1. CuNi2Se4 in Fd-3m, cubic: DFT (r2SCAN) real permittivity ε′ at 633 nm -1.2, imaginary dielectric function ε_2(633 nm) 16
2. SrZn2Bi2 in P-3m1, trigonal: r²SCAN+rVV10 real permittivity ε′ at 633 nm 19, imaginary dielectric function ε_2(633 nm) 11
3. MgPt4Cu3 in Pmma, orthorhombic: DFT (r2SCAN) real permittivity ε′ at 633 nm -7.4, imaginary dielectric function ε_2(633 nm) 19
4. Y2ScMg8 in C2/m, monoclinic: DFT (r2SCAN) real permittivity ε′ at 633 nm -9.8, imaginary dielectric function ε_2(633 nm) 18
5. Ba2Al3Si2 in C2/m, monoclinic: DFT (r2SCAN) real permittivity ε′ at 633 nm 9.3, imaginary dielectric function ε_2(633 nm) 17
6. Ca5Cu2Sn5 in Immm, orthorhombic: DFT (r2SCAN) real permittivity ε′ at 633 nm 6.8, imaginary dielectric function ε_2(633 nm) 14
7. HfRhIrGa in I-4m2, tetragonal: DFT (r2SCAN) real permittivity ε′ at 633 nm 13, imaginary dielectric function ε_2(633 nm) 16
8. Sc2W2Si2C in C2/m, monoclinic: DFT (r2SCAN) real permittivity ε′ at 633 nm 7.5, imaginary dielectric function ε_2(633 nm) 19
9. Sr2Ca6Ru in Fm-3m, cubic: DFT (r2SCAN) real permittivity ε′ at 633 nm -5.9, imaginary dielectric function ε_2(633 nm) 8.1
10. ScIr2Ga3 in Cmcm: DFT (r2SCAN) real permittivity ε′ at 633 nm -2.8, imaginary dielectric function ε_2(633 nm) 21
11. SrAu5 in F-43m: DFT (r2SCAN) real permittivity ε′ at 633 nm -7.2, imaginary dielectric function ε_2(633 nm) 18
12. Cs2AgI in Cmcm, orthorhombic: r²SCAN+rVV10 real permittivity ε′ at 633 nm 2.1, imaginary dielectric function ε_2(633 nm) 2.9